First-principles data

transition-state theory on PBE0-D3(BJ) predicts that the gas-phase reaction Y(OMe)3 → YH(OMe)2 + HCHO (remark: not checked against measurements; the saddle lies below the separated products) has a log10 k_uni (s⁻¹) in the high-pressure limit at 200 °C of -11.9, a log10 k_uni (s⁻¹) in the high-pressure limit at 300 °C of -6.5 and a log10 k_uni (s⁻¹) in the high-pressure limit at 400 °C of -2.8. transition-state theory on r²SCAN-D4//PBE0-D3(BJ) gives the gas-phase reaction Mo(OMe)4 → MoH(OMe)3 + HCHO (remark: not checked against measurements; the saddle lies below the separated products; a ground state's spin is unsure; the products need a change of spin) a log10 k_uni (s⁻¹) in the high-pressure limit at 200 °C of 3.0.